DFT results

SrMg2PtGe (I4mm) by PET-OMat-S (machine-learned potential) -> polycrystalline shear modulus in the Voigt-Reuss-Hill approximation 22.92 GPa, VRH-averaged elastic modulus E 60.54 GPa, second-order elastic constant C$_{11}$ 89.99 GPa, second-order elastic constant C$_{12}$ 29.04 GPa, second-order elastic constant C$_{13}$ 45.02 GPa, second-order elastic constant C$_{33}$ 91.06 GPa
nickel aluminum germanide Ni$_{4}$Al$_{3}$Ge (Im-3m) by PET-OMat-S (machine-learned potential) -> polycrystalline shear modulus in the Voigt-Reuss-Hill approximation 57.84 GPa, VRH-averaged elastic modulus E 154.5 GPa, highest Γ-point phonon frequency of the simulation cell 340.6 cm^-1, energy of mixing ΔE$_{mix}$ (reference states: NiAl and NiGe, both in space group Pm-3m) -5.815 meV per atom, VRH Poisson's ratio 0.336, longitudinal wave speed c$_{L}$ in a polycrystal 5.924 km s⁻¹